Al(N(CH3)2)F2(ads) on IrAl(110) terminated by a mixed Al/Ir layer by r2SCAN+rVV10//rev-vdW-DF2 (remark: the same calculation in rev-vdW-DF2 missed its lab check) → Ead (negative = bound) -2.90 eV, formation energy with Al(s), CH4(g), NH3(g), HF(g) and H2(g) as reference species -3.69 eV
Cr(CO)6 adsorbed on TiN(111), with a full layer of NH in the places of the next N, coverage 1.08 per nm², intact by r2SCAN+rVV10 (remark: not checked against measurements; an idealized termination) → energy of adsorption, negative when adsorption is favorable -0.42 eV